{"compound": "reaction Cu(CF3C(O)CC(CF3)O)(cod)* → Cu(cod)* + CF3C(O)CC(CF3)O* on Al/Cu-terminated θ-CuAl2(101)", "system": "cod: 1,5-cyclooctadiene", "method": "harmonic transition-state theory on optB88-vdW//rev-vdW-DF2", "remark": "the same calculation in rev-vdW-DF2 missed its lab check on barriers; the saddle has no imaginary mode on a rigid slab", "base-10 logarithm of the forward reaction rate constant in s⁻¹ at 200 °C": 9.6, "base-10 logarithm of the forward reaction rate constant in s⁻¹ at 300 °C": 10.2, "base-10 logarithm of the forward reaction rate constant in s⁻¹ at 400 °C": 10.5, "log₁₀(k_−1/s⁻¹), reverse step, per site with θ = 1 for each reacting adsorbate, T = 300 °C": 2.9}